DFT results

Mg2Al2Se3Te2 [#164] was studied in SCAN, where its electron band mass equals 0.32 m_e. Mg2GeSiAs4 [#82] was studied in r2SCAN meta-GGA, where its electron band mass equals 0.53 m_e. NaLiSrBr4 [#8] was studied in PBEsol+D3, where its electron band mass equals 0.33 m_e. Within r2SCAN+D3(BJ), BaAs2O4 [#166] (remark: doubtful: two programs disagree under rVV10) is found to have an electron band mass of 1.63 m_e. Within r2SCAN+rVV10, SiSbH [#156] is found to have an electron band mass of 0.26 m_e. CsLi2Bi [#59] was studied in HLE17, where its electron band mass equals 0.28 m_e. CaMg2NP [#123] was studied in mTASK, where its electron band mass equals 0.19 m_e. Within r2SCAN meta-GGA, ZnCdAl2Ga2O8 [#12] is found to have an electron band mass of 0.29 m_e. Within r2SCAN meta-GGA, SrPbO3 [#148] is found to have an electron band mass of 0.38 m_e. RbK3Na2As2 [#156] was studied in r2SCAN meta-GGA, where its electron band mass equals 0.14 m_e. Within r2SCAN meta-GGA, K2PbSe2 [P-3m1] is found to have an electron band mass of 0.50 m_e. Within r2SCAN meta-GGA, SrNbSbO6 [P312] is found to have an electron band mass of 0.71 m_e. La2TaNbS8 [#5] was studied in HSE06 hybrid DFT, where its electron band mass equals 0.52 m_e. In2AuAlSb2P2 [P1] was studied in HSE06 hybrid DFT, where its electron band mass equals 0.13 m_e. Within HSE06 hybrid DFT, Ca2CdWO6 [#146] is found to have an electron band mass of 1.10 m_e. GaAl3As3Bi [Pmm2] was studied in r2SCAN meta-GGA, where its electron band mass equals 0.10 m_e. Rb3K3Hg3TeSe2 [Imm2] was studied in PBEsol+D3 (remark: doubtful), where its electron band mass equals 0.41 m_e. Ga3Al3P4Bi2 [#25] was studied in r2SCAN meta-GGA (remark: doubtful), where its electron band mass equals 0.13 m_e. BaAl2Te4 [#66] was studied in DFT (PBEsol), where its electron band mass equals 0.30 m_e. Rb2KInI3Br [#6] was studied in DFT (PBEsol) (remark: doubtful), where its electron band mass equals 0.48 m_e. Within r2SCAN meta-GGA, Na2HgSnSe2S2 [#5] is found to have an electron band mass of 0.27 m_e. Within HSE06 hybrid DFT, Zn2Ge2P3Sb [#5] is found to have an electron band mass of 0.15 m_e. Within rVV10, TiPt2S3Se3 [#8] (remark: doubtful) is found to have an electron band mass of 0.50 m_e. Within r2SCAN+D3(BJ)+SOC, FrK3Br4 [Cmmm] is found to have an electron band mass of 0.38 m_e.